Computed values

We ran r2SCAN+rVV10 on wurtzite GaN with Mg on 37.5% of the cation sites and W on 12.5% of the cation sites (stress-free, one quasi-random Ga24Mg18W6N48 cell, uniform polarization reversal through the layered hexagonal structure) (remark: an electronic state is unsure) and found that its mean travel of the anions relative to the cations is 1.167 Å and its effective charge of an anion over its travel is -3.04 e.
We ran r2SCAN+rVV10 on ferroelectric orthorhombic (Pca2_1) HfO2 with 3.12% uncompensated oxygen vacancies (per O site) ((001) thin film, ε_biaxial = +2%, Hf32O62 supercell, coherent switching by interchange of the polar and spacer layers) and found that its mean travel of the anions relative to the cations is 0.541 Å and its effective charge of an anion over its travel is -1.92 e.
When Pca2_1 Hf0.5Zr0.5O2:(La,Ce) with 6.25% La and 3.12% Ce on the cation sublattice and 1.56% charge-compensating V_O on the O sublattice (zero external stress, single Zr15Hf14La2CeO63 SQS cell, concerted ferroelectric switching via tetragonal geometry) is calculated with r2SCAN+rVV10 (remark: the tetragonal structure is distorted), the mean travel of the anions relative to the cations is 0.502 Å and the effective charge of an anion over its travel is -1.96 e.
We ran r2SCAN+rVV10 on polar o-ZrO2 with 6.25% of the cations replaced by Ho and 1.56% of the O sites left vacant as compensation (zero stress, single Zr30Ho2O63 SQS, homogeneous polarization switching via Pbcm, O ions crossing the cation planes) and found that its mean travel of the anions relative to the cations is 0.718 Å and its effective charge of an anion over its travel is -2.01 e.
We ran r2SCAN+rVV10 on polar orthorhombic (Pca21) Hf0.5Zr0.5O2 with Y on 6.25% of the cation sites and H on 3.12% of the anion sites (zero external stress, single Hf15Zr15Y2O62H2 SQS cell, concerted ferroelectric switching via tetragonal geometry) and found that its mean travel of the anions relative to the cations is 0.554 Å and its effective charge of an anion over its travel is -1.89 e.
When polar o-Hf0.5Zr0.5O2 with 3.12% of the cations replaced by Ba and 1.56% of the O sites left vacant as compensation ((111) thin film, in-plane biaxial strain -1%, one Zr16Hf15BaO63 quasirandom supercell, homogeneous ferroelectric switching along the polar/spacer layer-exchange path) is calculated with r2SCAN+rVV10, the mean travel of the anions relative to the cations is 0.549 Å and the effective charge of an anion over its travel is -1.96 e.
When polar o-Hf0.5Zr0.5O2 with 6.25% of the cations replaced by Tm and 1.56% of the O sites left vacant as compensation (zero stress, single Hf15Zr15Tm2O63 SQS, homogeneous polarization switching via Pbcm, O ions crossing the cation planes) is calculated with r2SCAN+rVV10, the mean travel of the anions relative to the cations is 0.704 Å and the effective charge of an anion over its travel is -2.02 e.
We ran r2SCAN+rVV10 on polar orthorhombic (Pca21) HfO2 with Mg on 3.12% of the cation sites and W on 3.12% of the cation sites (stress-free, one quasi-random Hf30MgWO64 cell, uniform polarization reversal with the polar and spacer layers swapping roles) and found that its mean travel of the anions relative to the cations is 0.562 Å and its effective charge of an anion over its travel is -1.96 e.
When polar orthorhombic (Pca21) ZrO2 with Ge on 3.12% of the cation sites and Sn on 3.12% of the cation sites (stress-free, one quasi-random Zr30GeSnO64 cell, uniform polarization reversal with the polar and spacer layers swapping roles) is calculated with r2SCAN+rVV10, the mean travel of the anions relative to the cations is 0.515 Å and the effective charge of an anion over its travel is -1.95 e.
When polar orthorhombic (Pca21) HfO2 with Sc on 6.25% of the cation sites and compensating vacancies on 1.56% of the O sites ((001) film at +2% biaxial strain, one quasi-random Hf30Sc2O63 cell, uniform polarization reversal with oxygen crossing the cation planes, through Pbcm) is calculated with r2SCAN+rVV10, the mean travel of the anions relative to the cations is 0.725 Å and the effective charge of an anion over its travel is -2.08 e.
When lithium- and boron-codoped wurtzite ZnO, with 4.17% and 4.17% of cation sites occupied, respectively (stress-free, single Zn44Li2B2O48 special quasirandom structure, collective polarization reversal through the hexagonal-BN-like intermediate) is calculated with r2SCAN+rVV10, the mean travel of the anions relative to the cations is 1.242 Å and the effective charge of an anion over its travel is -2.00 e.
When HfO2:(La,Nb) in the polar Pca2₁ phase, on 6.25% and 6.25% of cation sites respectively (film orientation (001), biaxial strain -2%, one Hf28La2Nb2O64 SQS, switching path: uniform, via Pbcm, oxygen through the cation planes) is calculated with r2SCAN+rVV10, the mean travel of the anions relative to the cations is 0.700 Å and the effective charge of an anion over its travel is -1.97 e.
We ran r2SCAN+rVV10 on HfO2:(Sc,W) in the polar Pca2₁ phase, on 6.25% and 3.12% of cation sites respectively (all stresses relaxed to zero, one SQS model Hf29Sc2WO64, homogeneous (not domain-wall) switching with polar and spacer layers swapped) and found that its mean travel of the anions relative to the cations is 0.568 Å and its effective charge of an anion over its travel is -1.95 e.
We ran r2SCAN+rVV10 on ZrO2:(Ge,Sn) in the polar Pca2₁ phase, on 6.25% and 6.25% of cation sites respectively (zero stress, single Zr28Ge2Sn2O64 SQS, homogeneous polarization switching via Pbcm, O ions crossing the cation planes) and found that its mean travel of the anions relative to the cations is 0.853 Å and its effective charge of an anion over its travel is -2.03 e.
When wurtzite AlN with Li on 4.17% of the cation sites and Hf on 8.33% of the cation sites (stress-free, one quasi-random Al42Hf4Li2N48 cell, uniform polarization reversal through the layered hexagonal structure) is calculated with r2SCAN+rVV10, the mean travel of the anions relative to the cations is 1.157 Å and the effective charge of an anion over its travel is -2.97 e.
We ran r2SCAN+rVV10 on polar o-HfO2 with 6.25% of the cations replaced by Nd and 1.56% of the O sites left vacant as compensation (biaxially strained (0%) (001) film, single Hf30Nd2O63 SQS, coherent polarization reversal through the tetragonal structure) (remark: the tetragonal structure is distorted) and found that its mean travel of the anions relative to the cations is 0.531 Å and its effective charge of an anion over its travel is -1.95 e.